Simulation summary

Formula	Space group	Functional	Remark	E_form [eV per atom]
AuTaS₃	Cmcm	MACE-MPA-0 (machine-learned potential)	-	-0.53
Fe₂CoNi₃	Cmmm	DFT-HSE06	doubtful: it includes the strain energy of another functional's geometry	-0.23
W₃Pd	Pm-3n	PET-OMat-S (machine-learned potential)	-	0.21
Rb₂ZrCl₂I₄	C2/m	PET-OMat-S (machine-learned potential)	-	-1.60
Ta₂TiNb₃Mo₁₀	Amm2	DFT-HSE06	-	-0.13
Ti₂VC₂	C2/m	DFT-HSE06	doubtful: it includes the strain energy of another functional's geometry	-0.81
Sb₅As₃Se₁₂	Pm	r²SCAN+D3(BJ)	-	-0.21
Sc₆IrO₁₂	R-3	MACE-MPA-0+D3(BJ) (machine-learned potential)	-	-3.15
Zn₃CdHg₂S₆	P1	DFT-PBEsol	-	-0.58
MgCe6Sn	P4/mmm	MS0	doubtful	-0.22
Sr₂Pt₂Pd₂P₃	I-4m2	PET-MAD-S 1.6 (machine-learned potential)	-	-1.04
BaPd2SnSb	P4/nmm	DFT-HSE06	doubtful: it includes the strain energy of another functional's geometry	-0.92